DFT results

SiO2 (amorphous, dried, strained and exposed Si, free OH: 1.4/nm²), C atom (bonded to 3 H and Si; C-Si 1.84 Å) of intact adsorbed SiMe2(NMe2)2, adsorbed at a surface density of 0.69 × 10¹⁴ per cm² / HSE06 ΔSCF on r²SCAN+rVV10 geometries (remark: not checked against measurements; one small patch, and a learned potential made the glass; the surface is metastable, as it has a lower form) / change in C 1s binding energy from that of C bonded to one Si and 3 H in bis(dimethylamino)dimethylsilane vapour 0.69 eV